At the r2SCAN level, Co₅NiPt₆ in Immm shows an average Bader volume of Co of 10.0 Å3, an average Bader volume of Ni of 10.2 Å3 and an average Bader volume of Pt of 16.7 Å3. According to r2SCAN, K₃Os₂P₃ in P2₁/m has an absorptive part of the interband relative permittivity at 0.5 eV of 8.8, an absorptive part of the interband relative permittivity at 0.75 eV of 7.5, an absorptive part of the interband relative permittivity at 1 eV of 11, an absorptive part of the interband relative permittivity at 1.25 eV of 6.3, an absorptive part of the interband relative permittivity at 1.5 eV of 11 and an absorptive part of the interband relative permittivity at 2 eV of 4.7. According to r²SCAN+rVV10, K₃U₃GeS₈ in R3̄m has a 3p-projected electron count per K site in the occupied bands of 6.0, a centroid of the occupied K 3p PDOS (EF = 0) of -14.69 eV, a 6d-projected electron count per U site in the occupied bands of 2.3, a 5f-projected electron count per U site in the occupied bands of 2.9, a centroid of the occupied U 5f PDOS (EF = 0) of -0.92 eV and a 4s-projected electron count per Ge site in the occupied bands of 1.9. At the r2SCAN level, CrNiPdPt in I-4m2 (remark: metallic, and in good metals electrons carry most of the heat) shows a ratio of bulk to shear moduli (K/G) of 2.08, a P-wave velocity VP of 4.96 km s⁻¹, a shear sound velocity of 2.69 km s⁻¹, a Debye sound velocity vD of 3.00 km s⁻¹, a T_Debye of 374 K and a glass limit of κ_lat of 1.0 W m-1 K-1. At the r2SCAN level, Sr₂HgNpO₆ in C2/m shows an abs(m_spin) on Np (SOC) of 0.93 μ_B. At the r2SCAN level, La₂MgIr₄As₃ in P4̄m2 shows an intraband plasma frequency of 3.01 eV, a Fermi velocity vF (rms) of 4.33 ×10⁵ m/s, a bulk resistivity × electron mean free path of 24.9 ×10⁻¹⁶ Ω m², an ωp,min of 2.99 eV, a largest intraband plasma frequency of 3.02 eV and a ρ0λ along the best axis of 24.5 ×10⁻¹⁶ Ω m². According to r²SCAN+rVV10, Mg₂Ga₂Se₄S in P3̄m1 has a bulk modulus B of 41 GPa. According to r2SCAN, HfZr₃P₄ in Pm3̄m has an EFG tensor eigenvalue Vzz for Hf of 0.00 ×10²¹ V/m², an EFG tensor eigenvalue Vzz for Zr of -0.22 ×10²¹ V/m², a η of the EFG at Zr of 0.00, a magnitude of CQ(Zr) of 0.944 MHz and a highest Zr NQR frequency of 0.283 MHz. At the HSE06 level, CdFePa₂O₈ in I4̄ shows a calculated band-gap energy of 1.75 eV. According to r2SCAN, Sr₃AgAl₃ in C2/m has a reflectance at a wavelength of 450 nm of 52 %, a reflectance at a wavelength of 550 nm of 49 %, a reflectance at a wavelength of 633 nm of 53 % and a reflectance at a wavelength of 650 nm of 54 %. According to r2SCAN, Mg6MnN5 in P63/mcm has a largest sphere-integrated spin magnetic moment of 1.52 μ_B. At the r2SCAN level, TaRuAu in I4mm shows a 5d-projected electron count per Ta site in the occupied bands of 3.8, a centroid of the occupied Ta 5d PDOS (EF = 0) of -3.22 eV, a 4d-projected electron count per Ru site in the occupied bands of 7.4, a centroid of the occupied Ru 4d PDOS (EF = 0) of -2.59 eV, a 5d-projected electron count per Au site in the occupied bands of 9.5 and a centroid of the occupied Au 5d PDOS (EF = 0) of -5.30 eV.